Calculated properties

formula; symmetry; system; method; remark; result
In4GaN4As; I-4m2; -; PBEsol; -; "electronic density of states near the Fermi level (within about 0.2 eV) 0.157 states/eV per atom; polycrystalline shear modulus in the Voigt-Reuss-Hill approximation 30.77 GPa; VRH Young's modulus 84.77 GPa; elastic tensor component C11 166.3 GPa; elastic tensor component C12 85.33 GPa; elastic tensor component C13 98.51 GPa"
Au2 Pd1 Ta1; Pmmn, No. 59; with the lattice vectors of TaPt₂Pd; PBEsol; -; electronic density of states near the Fermi level (within about 0.2 eV) 0.567 states/eV per atom
Cr1 Mo2 N1 Pd1; P4/mmm, No. 123; -; AM05+SOC; -; "electronic density of states near the Fermi level (within about 0.2 eV) 0.985 states/eV per atom; maximum local spin moment 0.508 μ_B; largest single-atom μ_orb (magnitude) 0.006 μ_B"
Co8 Pt1; I4/mmm, No. 139; under uniaxial strain of +0.5% in the [110] direction; r2SCAN; -; "electronic density of states near the Fermi level (within about 0.2 eV) 0.784 states/eV per atom; spin polarization near the Fermi level -67.53 %; maximum local spin moment 1.892 μ_B"
Ga3 Hf2; Cmcm, No. 63; under uniaxial strain of +1.5% in the [010] direction; SOGGA; -; electronic density of states near the Fermi level (within about 0.2 eV) 0.331 states/eV per atom
S1 Sn1 Te1; Aem2, No. 39; -; BEEF-vdW; -; electronic density of states near the Fermi level (within about 0.2 eV) 0.313 states/eV per atom
Hf2 Mo1 Se3 Te3; P3m1, No. 156; -; rev-vdW-DF2; -; electronic density of states near the Fermi level (within about 0.2 eV) 0.298 states/eV per atom
Bi1 Ni4 Sb1 Sn2; I4/mmm, No. 139; -; HSE06; doubtful: the k-mesh, or the interpolation on it, may be too coarse; electronic density of states near the Fermi level (within about 0.2 eV) 0.485 states/eV per atom